DFT results

Crystal  Space group  System  Functional  Result
LaScS2  P4/mmm  on the lattice of LaYS2  SOGGA11  density of states within about 0.2 eV of the Fermi level 0.646 states/eV per atom; mean Fermi velocity 5.693 10⁵ m/s
Pb4P2IBr  P2/m  on the lattice of Ba4P2IBr  DFT (r2SCAN)  mean distance to the nearest neighbour 3.265 Å; mean distance from the Pb site to its 6 nearest neighbours 3.431 Å
Ta2Se  P4/nmm  -1.6% uniaxial strain along [110]  rVV10  density of states within about 0.2 eV of the Fermi level 0.714 states/eV per atom; energy relative to the unstrained cell 3.802 meV/atom; uniaxial stress, positive in tension -3.763 GPa
CdHgC4N4Se3S  P1  -  DFT (r2SCAN)  volume 22.4 Å³ per atom